Computed values

[LAK on r2SCAN geometries] amorphous In-Ga-Zn-O (In:Ga:Zn = 3:1:1), O atom (bonded to 2 In and 2 Ga at 1.89 to 2.44 Å), no defects, quench #8 (remark: such values missed their lab check; a learned potential made the glass): quadrupole coupling C_Q of ¹⁷O = -3.16 MHz
[ωB97M-V//r2SCAN+rVV10] Si2H6 adsorbed on hydroxylated bixbyite In2O3(111) with 3.4 × 10¹⁴ bridging OH per cm², molecular adsorption, coverage 0.56 nm⁻² (remark: not checked against measurements; at best metastable, as a reacted form is lower in r2SCAN+rVV10; a bond of the surface opens): adsorption energy (negative if bound) = -0.68 eV
[r2SCAN+rVV10] α-quartz SiO2(0001), bare and siloxane-reconstructed, band of the antisymmetric Si-C stretch of CH3 bonded to Si (mixed with the rock of CH3 bonded to Si; one mode per cell) at the reacting site after the step SiMe3(NMe2) → SiMe3* + NMe2*, simulation cell of 1.4 nm² (remark: the product may have lower forms): mean length of the stretching bonds = 1.862 Å, Cartesian force constant between the bond's two atoms (along the bond) = 15.1 eV/Å², share of the named motion in the band = 50 %
[DFT-HSE06] an O vacancy near the interface of Al2O3 on 4H-SiC(0001), 5.4 Å into the amorphous Al2O3 from interface 1, the Si face, (0001), of 4H-SiC against Al2O3, total charge +1, reaction: H in the O vacancy → the vacancy + H on a nearby anion (remark: one path at one site in one model; not checked against measurements): forward barrier = 2.26 eV